* amorphous SiO2 slab bearing 4.1 OH per square nanometer of surface, band of the bend of OH bonded to Si (mixed with the bend of OH bonded to Ru and Si; the lower in wavenumber of 2 such; one mode per cell) at the reacting site before the step O-H* + O-Ru(EtCp)* → (O)2Ru* + EtCpH (earlier: Ru(EtCp)(dmpd) binds at O-H and loses dmpd as Hdmpd; dmpd = 2,4-dimethylpentadienyl), 1.5 nm² cell: PBEsol (remark: not checked against measurements; one small patch, and a learned potential made the glass) IR intensity per cell with the field normal to the surface 11 km/mol